{"formula": "AuCu26", "sg": "#225", "xc": "DFT (r2SCAN)", "total magnetic moment per atom [μB per atom]": 0.0}